DFT results

| Formula | Symmetry | experiment | Method | Result |
|---|---|---|---|---|
| AlLi3Sb2 | Ibam, #72 | - | r2SCAN shifted to the HSE06 gap | refractive index along the a axis at 589 nm 3.86; RI at 589 nm (along b) 3.66; refractive index at 589 nm for light polarized along c 4.34 |
| YKP2O7 | P21/c, #14 | - | DFT-r2SCAN | pressure derivative of the band gap 79.4 meV/GPa; computed slope of Eg versus the natural logarithm of volume -2.62 eV; B 33.0 GPa |
| Ag2DyTbO4 | P-3m1, #164 | - | DFT-r2SCAN | enthalpy of formation -2.5 eV/atom |
| hexagonal NiSe | - | - | r2SCAN shifted to the HSE06 gap | ordinary-ray index of refraction at a wavelength of 589 nm 5.74; refractive index at 589 nm for light polarized along c 5.61 |
| CuAs2O6 | C2/c, #15 | - | DFT-r2SCAN | effective mass of holes in the a direction 1.5 mₑ; m*h,b 1.8 mₑ; hole effective mass mh* normal to the (001) plane 42 mₑ |
| AuEuP | P63/mmc, #194 | - | DFT-HSE06 | computed band gap 0.0 eV |
| MgZnTe2 | P-4m2 | - | r2SCAN+rVV10 | B/G 2.55; longitudinal sound velocity vL 3.82 km s⁻¹; transverse acoustic velocity 1.94 km s⁻¹; average sound velocity 2.17 km s⁻¹; θ_Debye 206 K; glass limit of κ_lat 0.44 W/m·K |
| TiFe2O4 | C2/c, #15 | TiFe2O4 (spinel, Fd-3m): bulk modulus 121 GPa | r2SCAN+U | incompressibility 160 GPa |
| CsCl-type CdY | - | - | DFT-r2SCAN | free-carrier plasma frequency 4.30 eV; Fermi-surface rms average of vF 4.78 ×10⁵ m/s; ρ·λ 13.2 ×10⁻¹⁶ Ω m² |
| NpAgTlS3 | Cmcm, #63 | - | DFT-r2SCAN | me* along c 2.5 mₑ; electron m* (∥ a) 4.3 mₑ; me* along b 7.6 mₑ |
| Cs2KCo(CN)6 | P21/c | - | DFT-r2SCAN | average net Bader charge per Cs atom 0.91 e; average net Bader charge per K atom 0.89 e; average net Bader charge per Co atom 1.01 e; average net Bader charge per C atom 0.86 e; average net Bader charge per N atom -1.48 e |
| SnNaCs2OF5 | I4mm, #107 | - | DFT-r2SCAN | distance between the nearest tin and oxygen atoms 1.90 angstrom; distance between the nearest tin and fluorine atoms 2.01 angstrom; distance between the nearest sodium and oxygen atoms 2.26 angstrom; distance between the nearest cesium and oxygen atoms 3.10 angstrom |
| NiTlCsI4 | P21/m, #11 | - | r2SCAN+U+rVV10 | V/N 40 Å³ per atom |
| InIr4La2Ge3 | P-4m2, #115 | - | DFT-r2SCAN | unscreened free-electron (Drude) plasma energy 3.82 eV; minimum unscreened plasma energy over polarizations 2.97 eV; lowest volume plasmon energy Ep 14.25 eV; opaque-surface solar absorptance α_sol 46 %; light transmittance τv of a 10 nm layer 26 %; spectral width of the hyperbolic regime 0.00 eV |
| La8Rh3Pt2 | C2/m | - | DFT-r2SCAN | free-carrier plasma frequency 1.98 eV; Fermi-surface rms average of vF 2.50 ×10⁵ m/s; ρ·λ 34.3 ×10⁻¹⁶ Ω m²; ħω_p,min 1.74 eV; max. plasma freq. 2.21 eV; resistivity × MFP along the best axis 28.7 ×10⁻¹⁶ Ω m² |
| Pt3Pd2V | P21/m, #11 | - | DFT-r2SCAN | 3d-projected electron count per V site in the occupied bands 3.7; occupied V 3d band center relative to the Fermi level -2.25 eV; 4d-projected electron count per Pd site in the occupied bands 9.2; occupied Pd 4d band center relative to the Fermi level -3.18 eV; 5d-projected electron count per Pt site in the occupied bands 8.9; occupied Pt 5d band center relative to the Fermi level -3.52 eV |
| K2AtBr | R-3m, #166 | - | DFT-HSE06 | computed band gap 4.1 eV |
| Pt3RhLa4 | Pmm2, #25 | - | DFT-r2SCAN | σ_abs/V for a small spherical nanoparticle in water at λ = 400–700 nm 14 μm²/μm³; σ_abs/V for a small spherical nanoparticle in water at λ = 700–1350 nm 7.9 μm²/μm³ |
| Ga2IrTi3 | C2/c, #15 | - | DFT-r2SCAN | average net Bader charge per Ti atom 1.21 e; average net Bader charge per Ir atom -1.90 e; average net Bader charge per Ga atom -0.87 e |
| Ag2BaTe2 | P-1, #2 | - | r2SCAN+rVV10 | stiffness coefficient c11 82.5 GPa; stiffness coefficient c12 17.5 GPa; stiffness coefficient c13 43.5 GPa; stiffness coefficient c22 59.0 GPa; stiffness coefficient c23 24.4 GPa; stiffness coefficient c33 68.6 GPa |
| AlNiCuF6 | P-31c, #163 | - | r2SCAN+U | enthalpy of formation -2.7 eV/atom |
| Cu2AsS3 | Cmc21, #36 | - | DFT-r2SCAN | 3d-projected electron count per Cu site in the occupied bands 9.6; occupied Cu 3d band center relative to the Fermi level -2.31 eV; 4s-projected electron count per As site in the occupied bands 1.8; occupied As 4s band center relative to the Fermi level -10.85 eV; 4p-projected electron count per As site in the occupied bands 2.8; 3p-projected electron count per S site in the occupied bands 4.7 |
| RuSrN3 | P2/m, #10 | - | DFT-r2SCAN | mean Bader atomic volume of strontium 17.2 Å3; mean Bader atomic volume of ruthenium 17.8 Å3; mean Bader atomic volume of nitrogen 12.7 Å3 |
| SnRu3Sc4 | R-3m, #166 | - | DFT-r2SCAN | 3d-projected electron count per Sc site in the occupied bands 1.8; occupied Sc 3d band center relative to the Fermi level -2.03 eV; 4d-projected electron count per Ru site in the occupied bands 7.5; occupied Ru 4d band center relative to the Fermi level -2.01 eV; 5s-projected electron count per Sn site in the occupied bands 1.3; occupied Sn 5s band center relative to the Fermi level -8.18 eV |
| NiS2O8 | R3, #146 | - | r2SCAN+U | stiffness coefficient c15 2.1 GPa |
| V3SnO8 | Cm, #8 | - | r2SCAN+U | principal EFG component Vzz at the Sn site 9.08 ×10²¹ V/m²; ηQ(Sn) 0.25 |
| rhombohedral KNbO3 | R3m | - | DFT-r2SCAN | distance between the nearest niobium and oxygen atoms 1.89 angstrom; distance between the nearest potassium and oxygen atoms 2.76 angstrom |
| Zr2GeTe | R3m, #160 | - | DFT-r2SCAN | reflectance at a wavelength of 450 nm 44 %; reflectance at a wavelength of 550 nm 47 %; reflectance at a wavelength of 633 nm 46 %; reflectance at a wavelength of 650 nm 47 % |
| Mn2Na2O3 | P43212, #96 | - | r2SCAN+U | separation of the two highest valence bands in the VBM spin channel 0.00 eV |
| ZrFeKSe3 | P21/m, #11 | - | r2SCAN+rVV10 | computed band gap 0.2 eV |
| WNiIr | Imm2 | - | DFT-r2SCAN | modulus of rigidity 137 GPa; elastic modulus 360 GPa; lateral contraction ratio ν 0.31; mass per unit volume 17.8 g cm⁻³; B 320 GPa; elastic anisotropy (universal index) 1.2 |
| La5Ge2Te2 | Cmce | - | r2SCAN+rVV10 | 5d-projected electron count per La site in the occupied bands 2.2; occupied La 5d band center relative to the Fermi level -2.08 eV; 4f-projected electron count per La site in the occupied bands 0.1; occupied La 4f band center relative to the Fermi level -1.70 eV; 4s-projected electron count per Ge site in the occupied bands 1.3; occupied Ge 4s band center relative to the Fermi level -7.92 eV |